First-principles data

Crystal, Case, Theory, Remark, Aluminum-chlorine distance in the activated complex (bond being broken) [Å], Magnitude of the TS imaginary frequency with the slab atoms held fixed [cm-1], net Bader charge on the adsorbate in the activated complex [e], E_ZPE(TS) − E_ZPE(IS) [eV]
elementary step Al(CH3)ClF* + * → Al(CH3)F* + Cl* on RuAl(100) with Al termination, -, rev-vdW-DF2, -, 3.80, 17, -0.52, -0.02
reaction Al(CH3)2Cl* → Al(CH3)2* + Cl* on Al-terminated γ-TiAl(110) precovered with 8.8 Cl per nm², 1.37 nm² cell, rev-vdW-DF2, "the barrier may be far too high, as the path may not begin at the reactant's lowest pose; the surface itself rearranges; counts from the reactant's rearranged layer; the search may have missed a lower arrangement of the layer; may include a further rebuilding of the surface; the layer is metastable; getting through the layer probably has a higher barrier", 2.94, 73, -1.06, 0.03
the reaction Al(CH3)BrCl* → Al(CH3)Br* + Cl* on Al/Sc-terminated Al3Sc(111), -, rev-vdW-DF2, -, 2.85, 29, -1.06, -0.01
elementary step Al(C2H5)3Cl* + * → Al(C2H5)3* + Cl* on Al3Ta(110) with Al termination, -, rev-vdW-DF2, "the barrier may be too low, as DFT didn't follow the whole path", 3.37, 32, -0.94, -0.01
the reaction Al(N(CH3)2)3Cl* → Al(N(CH3)2)3* + Cl* on Al-terminated θ-CuAl2(001), -, rev-vdW-DF2, -, 2.38, 54, -1.14, -0.07
"surface reaction Al(CH3)2Cl_ads → Al(CH3)2_ads + Cl_ads on RhAl(110), Al/Rh termination", -, rev-vdW-DF2, -, 2.86, 48, 0.16, -0.02
surface reaction Al(CH3)2Cl_ads → Al(CH3)2_ads + Cl_ads on single-crystal Ni(111), -, rev-vdW-DF2, the path may not begin at the reactant's pose; it probably has a faster way to split, 2.68, 28, 0.32, 0.00